Simulation summary

An O atom (neighbours Zn at 1.89 Å (which has 4 O), Zn at 1.92 Å (4 O), Zn at 1.94 Å (4 O); 2.44 Å from the defect) at interstitial H (charge -1; as H on metal; nearest metals Zn at 1.7 Å, Zn at 1.8 Å, Zn at 2.4 Å, Zn at 2.6 Å and Zn at 2.6 Å) in a-InGaZnO (In:Ga:Zn = 1:1:4) was studied in LAK on r2SCAN geometries (remark: such values missed their lab check; a learned potential made the glass; usually not the lowest form at this charge), where its oxygen-17 quadrupolar coupling C_Q equals 4.11 MHz and its asymmetry parameter of the nuclear quadrupole interaction equals 0.30.

the aqueous cleavage of the Si-O bond of Si(OH)2-O in the ring Si(OH)2O(Si(OH)2O)3 (a cluster model of SiO2) by HF2⁻ (3 additional explicit water molecules, 1 M etchant, associative mechanism) was studied in PBE0-D3(BJ)/SMD//B3LYP-D4 (remark: this method missed its lab check), where its Gibbs free energy barrier at 25 °C (largest rise from the reactants or any preceding minimum) equals 54.7 kJ mol⁻¹ and its decadic logarithm of the Eyring–Polanyi rate per bond in s⁻¹ at 25 °C with etchant at 1 mol dm⁻³ equals 3.2.

Within r2SCAN-D4/SMD//B3LYP-D4, Si-Si bond cleavage in SiH₂(OH)-SiH(SiH₃)₂ (a cluster model of silicon) by HF₂⁻ in aqueous solution (3 additional explicit water molecules, 1 M etchant, associative mechanism) (remark: this method missed its lab check; the change with temperature is unreliable) is found to have a decadic logarithm of the Eyring–Polanyi rate per bond in s⁻¹ at 80 °C with etchant at 1 mol dm⁻³ of 4.5.

Within a mean-field microkinetic model on r2SCAN+rVV10//rev-vdW-DF2 (worse than guessing on published processes), thermal ALD of TiAl on Al-terminated γ-TiAl(110) from TiI4, then AlH3(N(CH3)3) (doses: 10 Pa for 2 s then 100 Pa for 10 s, with 5 s purges) (remark: this model missed its lab check; some by-products' volatility is assumed; the slab's lower magnetic state isn't used; no growth of TiAl, with solid TiH2 favoured; that may be false, as this functional puts deposition too far uphill; not yet steady) is found to have a net growth per cycle (GPC) of Al at 100 °C of 0.00 atoms/nm² and a net growth per cycle (GPC) of Ti at 100 °C of 0.00 atoms/nm².

A Ga atom (bonded to 4 O and 1 H; to 4 O without the defect; 2.12 Å from the defect) at interstitial H (charge -1; as H on metal; nearest metals Ga at 1.6 Å, Ga at 2.1 Å, Ga at 3.1 Å, In at 3.2 Å and In at 3.2 Å) in a-InGaZnO (In:Ga:Zn = 3:1:1) was studied in HSE06 on r2SCAN geometries (remark: such values missed their lab check; a learned potential made the glass; usually not the lowest form at this charge), where its ⁷¹Ga C_Q equals -16.7 MHz.

The reaction Al* + F* + Ga(NMe2)3(g) → Al(NMe2)* + GaF(NMe2)2(g) at a top Al atom (originally bonded to 2 O and 2 F) on amorphous Al2O3 with 7.2 F per nm² (1.11 nm² cell) was studied in r2SCAN+rVV10 (remark: not checked against measurements; one patch of a glass that a learned potential made; the surface is metastable, as it has a lower form), where its reaction energy of the ligand uptake step equals 0.26 eV.

Within r2SCAN ΔSCF on r2SCAN+rVV10 geometries, an O atom (bonded to Mo; one of 2 alike) of intact adsorbed MoO2Cl2 on Si(100)-(2×1), with one NH2 and one H on each dimer, and every NH2 on the same side of the row (coverage 0.85 per nm²) (remark: not checked against measurements; at best metastable, as a reacted form is lower; less sure, as electrons probably drifted into a level that the hole pulls down) is found to have an O 1s XPS chemical shift referenced to the O atom bonded to Mo in the free MoO₂Cl₂ molecule of -3.62 eV and a core-hole screening part of the O 1s CLS relative to O bonded to Mo in an isolated MoO₂Cl₂ molecule of -1.81 eV.

a 4-layer stack of BN in Ab Bc Cb Ac stacking (stacking listed bottom to top, anions in uppercase) was studied in DFT (LDA) (remark: not checked against measurements), where its VB edge position relative to E_vac on the upper side equals -6.136 eV and its conduction-band minimum (CBM) measured from the upper-surface vacuum level equals -2.151 eV.

The (112) surface of Al (Fm-3m) (unreconstructed, vicinal to (111)) was studied in r2SCAN+rVV10 on rescaled PBEsol geometries (remark: not checked against measurements), where its work function Φ equals 4.27 eV. Measurements on Al (Fm-3m) find a work function of 4.28 eV (clean metal electrode).

An In atom (bonded to 5 O; 3.82 Å from the defect) at an O vacancy (charge 0; the missing O was bonded to 3 In and 1 Ga; nearest metals Ga at 1.8 Å, In at 2.0 Å, In at 2.4 Å, In at 2.5 Å and Ga at 3.5 Å) in a-InGaZnO (In:Ga:Zn = 2:1:2) was studied in HSE06 on r2SCAN geometries (remark: such values missed their lab check, which had only other elements; a learned potential made the glass), where its C_Q(¹¹⁵In) equals 206 MHz.

Within r2SCAN+rVV10, a 4-layer stack of MoS2 in AbA BcB CaC AbA stacking (sites lettered from the bottom, anions in capitals, in an applied vertical field D/ε0, positive upward, atoms held fixed) (remark: not checked against measurements) is found to have an α_⊥/(ε_0A) (electronic polarizability normalized by area A, slope of potential step vs. field) of 20.56 Å.

A Zn vacancy defect (VZn) in wurtzite zinc oxide (charge -1, spin 1/2, about Cs symmetry, nucleus: Zn with 4 O at 1.96 to 1.99 Å, 3.55 Å from the atom with the most spin, mean of 2 alike) was studied in DD-PBE0 on HSE06 geometries (remark: the isotropic part lacks core polarization), where its isotropic hyperfine coupling constant of ⁶⁷Zn equals -1.08 MHz and its ⁶⁷Zn anisotropic hyperfine constant b (A∥ = a + 2b) equals 0.07 MHz.

Within optB88-vdW//rev-vdW-DF2, RhAl(110) slab with Al/Rh termination carrying adsorbed Al(N(CH₃)₂)F₂ (remark: the same calculation in rev-vdW-DF2 missed its lab check on binding energies) is found to have a ΔG_ads (harmonic approximation, 200 °C, 10 Pa) of -1.09 eV, a ΔG_ads (harmonic approximation, 300 °C, 10 Pa) of -0.80 eV and a ΔG_ads (harmonic approximation, 400 °C, 10 Pa) of -0.51 eV.

The reaction O-H* + Ru(PhEt)(Et-chd) → O-Ru(PhEt)(Et-chd·H)* (Ru(PhEt)(Et-chd) = (1-ethyl-1,4-cyclohexadiene)(ethylbenzene)ruthenium) at a full inhibitor layer of butylphosphonic acid (bound by BuPO3H2 + OH* → PC4H10O3* + H2O; 3.4 per nm²), less one molecule per cell, on a-SiO₂ (4.1 OH/nm²) (10 Pa gas pressure, 1.45 nm² cell) was studied in transition-state theory on rev-vdW-DF2//r2SCAN+rVV10 (remark: not checked against measurements; a spectator ligand has slipped on or left its metal; an unconfirmed saddle; one patch of a glass that a learned potential made; the product can fall back, so it assumes a further step that takes 1 s; the slab has a lower form; with estimated vibrations), where its log₁₀ of the net reaction rate per surface site (s⁻¹) at 150 °C, side reactions ignored equals -31.3, its log₁₀ of the net reaction rate per surface site (s⁻¹) at 250 °C, side reactions ignored equals -28.5 and its log₁₀ of the net reaction rate per surface site (s⁻¹) at 350 °C, side reactions ignored equals -26.5.

Within B2GP-PLYP-D3(BJ)//ωB97X-D3(BJ), gaseous IrS2⁻ (singlet, anion of: iridium disulfide) is found to have a triplet energy relative to the singlet (without ZPE) of 0.78 eV.

Within r2SCAN+rVV10, HfO₂:Sn (polar orthorhombic, Pca2_1) with Sn on 3.12% of cation sites and 3.12% of O sites vacant, the vacancies uncompensated (zero pressure, single Hf₃₁SnO₆₂ SQS realization, uniform (no nucleation or domain walls) switching via Pbcm with through-plane O displacement past the cations) is found to have a volume per cation site at the transition state of 32.37 Å3 and a calculated band gap (at the transition state) of 1.88 eV.